Simulation summary

Compound; Space group; Method; Electronic DOS in a window of about ±0.2 eV centered on the Fermi energy [states/eV per atom]
WPd2NiGe2; P-4m2, No. 115; LDA; 1.013